BeMn2N2 in I4/mmm by r2SCAN => highest magnetic moment on any atom 3.65 μB, saturation magnetization 0.00 T, energy by which FM order is favored over the best competing order -565.3 meV per magnetic atom
kalicinite (potassium bicarbonate) by r2SCAN+rVV10 => net magnetization 0.00 Bohr magnetons per atom
Dy2Pt2In in P4/mbm by PBE => formation enthalpy -1.09 eV/atom
monoclinic potassium pyrovanadate (K4V2O7) in C2/m by r2SCAN+U => cell volume per atom 17.4 Å3/atom